PbSnCd2PAs3 (P1), +1% equibiaxial strain in (001) by GGA-PBEsol => a 6.129 Å, lattice constant b 6.170 Å, unit-cell edge length c 7.367 Å, mass density 5.935 g/cm3, mean distance to the closest neighbouring atom 2.590 Å, shortest Sn–neighbor distance in the first coordination shell 2.541 Å
Zn2CrSe4 (P-42m) by HSE06 hybrid DFT (remark: doubtful) => calculated VBM–CBM gap 0.65 eV
HgBe2SSe2 (Cmc2_1) by SCAN0 => calculated VBM–CBM gap 3.78 eV
BiBa2I (R-3m) by evGW0@r2SCAN => calculated smallest direct gap 1.950 eV
In2Co (Fm-3m) by GGA-PBEsol => lowest zone-centre optic mode frequency (negative when imaginary) 145.9 cm-1
Zr4SiCdC2 (P-6m2) by r2SCAN meta-GGA => R at 589 nm 53.52 %, n at 589 nm 2.742, imaginary refractive index (589 nm) 3.098, n at 193 nm 2.097, imaginary refractive index (193 nm) 2.248
Ga2NiCo (P4mm) by GGA-PBEsol => E_f -0.37 eV per atom
Pb2MoS4Se2 (P-3m1) by r2SCAN+rVV10 => E_f -0.17 eV per atom